First-principles data

Task: estimate the SevenNet-0 (machine-learned potential) result for Fe9 Gd1 Y2 in #160.
Answer: enthalpy of formation -0.13 eV atom⁻¹

Q: What does DFT-PBEsol give for a Sb atom occupying a Ge lattice site (site 2 of 5) in Ge5 N8 Si1 in #6 (x_Sb = 20%) (remark: doubtful: the moment doesn't fit the electron count, so bands are partly filled on this k-mesh)?
A: The total magnetic moment per cell is 0.864 Bohr magnetons and the largest atomic spin magnetic moment is 0.258 Bohr magnetons.

Q: What does r²SCAN+rVV10 give for Ge1 Sb2 Se1 Te3 in #160?
A: The harmonic average of the effective mass of holes over crystal directions is 0.661 m_e.

Q: What does DFT-PBE give for Cd2 Hg6 S1 Se1 Te6 in #6?
A: The energy of mixing ΔE_mix (reference states: Cd₈SSeTe₆ and Hg₈SSeTe₆, both in space group Pmm2) is 2.671 meV atom⁻¹.

Task: estimate the SCAN result for the (11-20) surface plane of B2 N1 P1 in #156 (8.6 Å thin film).
Answer: ionization potential (IP) 4.84 eV

When ZnBi2O6 (P42/mnm) is measured, the band gap is 1.8 eV (approximate, n-type conductor).
Q: What does HSE03 give for ZnBi2O6 in Pmn21?
A: The theoretical band gap is 0.63 eV.

Task: estimate the PBE+D3(BJ) result for a nanosheet of Se2 V1 in #164 (1-layer slab) (remark: not the ground state; doubtful).
Answer: net spin moment 0.18 Bohr magnetons per atom

Task: estimate the r²SCAN+rVV10 result for Sn4Se7S in P3m1.
Answer: enthalpy of formation -0.46 eV atom⁻¹